Calculated properties

crystal  symmetry  theory  result
ZnSi2P3  Imm2, orthorhombic  r²SCAN  real part of the dielectric function at 633 nm 8.2; Im(ε) at 633 nm 2.5
CaSrB2O5  Pbca, orthorhombic  r²SCAN  average net Bader charge per Sr atom 1.67 e; average net Bader charge per Ca atom 1.62 e; average net Bader charge per B atom 2.41 e; average net Bader charge per O atom -1.62 e
Ti2Ta2Rh  I4/mmm  r²SCAN  spectral width of the indefinite-permittivity range 0.00 eV; mean imaginary dielectric constant ε₂ due to interband transitions at wavelengths of 800 to 2500 nm 54
Ag4TeS  Imma  r²SCAN  n(Ag 4d) per atom summed over filled states 9.9; silver 4d band centre (filled states only, Fermi level at zero) -4.29 eV; n(Te 5s) per atom summed over filled states 1.8; tellurium 5s band centre (filled states only, Fermi level at zero) -11.91 eV; n(Te 5p) per atom summed over filled states 4.8; tellurium 5p band centre (filled states only, Fermi level at zero) -3.28 eV
Tl3Cu2F7  I4/mmm  r²SCAN+U  average net Bader charge per Tl atom 0.88 e; average net Bader charge per Cu atom 1.44 e; average net Bader charge per F atom -0.79 e
CuZnO5As  Pnnm, orthorhombic  r²SCAN  a-axis hole mass mh,a 0.83 mₑ; hole effective mass along the b axis 4.1 mₑ; mh* along c 5.7 mₑ
Sr5Te4S  I4/mmm, tetragonal  r²SCAN+rVV10  rigidity modulus 24.8 GPa; modulus of elasticity 61.2 GPa; transverse contraction ratio 0.23; mass per unit volume 4.63 g/cm³; bulk modulus B 38.4 GPa; elastic anisotropy index Aᵁ 0.90
Ti3IrO  I4/mcm  r²SCAN  average net Bader charge per Ti atom 1.42 e; average net Bader charge per Ir atom -2.74 e; average net Bader charge per O atom -1.51 e